Calculations on a neutral La vacancy in La2Ni3AuAs4 (P-4m2, #115) (30-site supercell, all Δμ = 0 relative to the elemental phases) with r²SCAN yield a ΔEf of 4.41 eV.
With HSE06, we obtain for a Br-on-Se substitution in a sheet of NbMoS3Se (substituted fraction x = 1/6) (remark: doubtful) a workfunction of 5.86 eV.
Calculations on NaBC (P-6m2, #187) with r²SCAN yield a lattice constant a of 2.806 Å, a unit-cell edge length c of 4.164 Å, a density of 2.679 g/cm³, an average nearest-neighbor distance of 1.959 Å and an avg. distance from Na to its 18 NNs of 2.694 Å.
Calculations on Ru6Cu2IrCo6 (Cm, #8) with PBEsol (remark: not the ground state) yield a density of 11.74 g/cm³, an average nearest-neighbor distance of 2.519 Å, a lattice constant a of 4.483 Å, a b-axis lattice constant of 7.765 Å, a unit-cell edge length c of 10.50 Å and an angle between the a and c axes of the conventional cell of 98.16 °.
With r²SCAN, we obtain for the (10-11) surface of Co2AuSn4 (R-3m) (10.7 Å film) a γ_surf of 0.99 J/m2.
With r²SCAN, we obtain for a neutral La vacancy in La2Pt8P (Cm, #8) (33-atom simulation cell) an average outward displacement of the defect's nearest neighbors of -0.016 Å and a largest displacement magnitude among host-lattice atoms of 0.118 Å.
Calculations on a two-dimensional crystal of MoTe2 (P-6m2, #187) (1-layer-thick film) with HSE12 yield a conduction-band effective mass of 0.43 m0.
Calculations on the (11-20) surface of Ir2PdNi (R-3m) (5.4 Å film) with r²SCAN yield a γ_surf of 2.59 J/m2.